Computed values

DD-RSH-CAM run on tetragonal rutile tin dioxide, rhodium substituting for tin (remark: this charge state isn't settled) finished: nearest-neighbour distance dNN of Rh (neighbour: O), charge +3 = 1.90 Å, Δr(Rh) from the lattice site, q = +3 = 0.13 Å
DFT-r2SCAN run on A-type lanthana, rhodium substituting for lanthanum (remark: this charge state isn't settled) finished: nearest-neighbour distance dNN of Rh (neighbour: O), charge +6 = 1.91 Å, Δr(Rh) from the lattice site, q = +6 = 0.56 Å
DD-RSH-CAM run on ferroelectric orthorhombic zirconium dioxide, rhodium substituting for zirconium finished: nearest-neighbour distance dNN of Rh (neighbour: O), charge +3 = 1.89 Å, Δr(Rh) from the lattice site, q = +3 = 0.21 Å, nearest-neighbour distance dNN of Rh (neighbour: O), charge +2 = 1.86 Å, Δr(Rh) from the lattice site, q = +2 = 0.39 Å, nearest-neighbour distance dNN of Rh (neighbour: O), charge +1 = 1.86 Å, Δr(Rh) from the lattice site, q = +1 = 0.35 Å
DFT-r2SCAN run on ZnInGaO4 in R3m, Rh on In's site finished: nearest-neighbour distance dNN of Rh (neighbour: O), charge +2 = 1.99 Å, Δr(Rh) from the lattice site, q = +2 = 0.01 Å, nearest-neighbour distance dNN of Rh (neighbour: O), charge +1 = 2.02 Å, Δr(Rh) from the lattice site, q = +1 = 0.01 Å, nearest-neighbour distance dNN of Rh (neighbour: O), charge 0 = 2.08 Å, Δr(Rh) from the lattice site, q = 0 = 0.02 Å